HSE06 with independent particles gives tarapacaite (potassium chromate(VI)) a constringence from HSE06 hybrid-functional bands of 21.2, an ion-clamped IPA dielectric constant computed on HSE06 bands of 3.28 and a linear absorption coefficient at a wavelength of 193 nm from HSE06 hybrid-functional bands of 51.53 per μm. HSE06 with independent particles gives Rb2FeF4 [I4/mmm, no. 139] a constringence from HSE06 hybrid-functional bands of 85.7, an ion-clamped IPA dielectric constant computed on HSE06 bands of 2.12 and a linear absorption coefficient at a wavelength of 193 nm from HSE06 hybrid-functional bands of 0.63 per μm. HSE06 with independent particles predicts that lithium cesium chromate [P21/c, no. 14] has a constringence from HSE06 hybrid-functional bands of 21.0, an ion-clamped IPA dielectric constant computed on HSE06 bands of 3.30 and a linear absorption coefficient at a wavelength of 193 nm from HSE06 hybrid-functional bands of 56.84 per μm. HSE06 with independent particles predicts that strontium zincate [Pnma, no. 62] has a constringence from HSE06 hybrid-functional bands of 32.9, an ion-clamped IPA dielectric constant computed on HSE06 bands of 3.45 and a linear absorption coefficient at a wavelength of 193 nm from HSE06 hybrid-functional bands of 18.46 per μm. HSE06 with independent particles predicts that Bi2TeO6 [Cmce, no. 64] has a constringence from HSE06 hybrid-functional bands of 24.4, an ion-clamped IPA dielectric constant computed on HSE06 bands of 4.85 and a linear absorption coefficient at a wavelength of 248 nm from HSE06 hybrid-functional bands of 18.00 per μm. HSE06 with independent particles predicts that Rb3MnF7 [P4/mbm] has a constringence from HSE06 hybrid-functional bands of 49.4, an ion-clamped IPA dielectric constant computed on HSE06 bands of 2.24 and a linear absorption coefficient at a wavelength of 193 nm from HSE06 hybrid-functional bands of 10.68 per μm. HSE06 with independent particles predicts that pyroxene-type BiGaO3 has a constringence from HSE06 hybrid-functional bands of 24.4, an ion-clamped IPA dielectric constant computed on HSE06 bands of 4.35 and a linear absorption coefficient at a wavelength of 248 nm from HSE06 hybrid-functional bands of 21.32 per μm.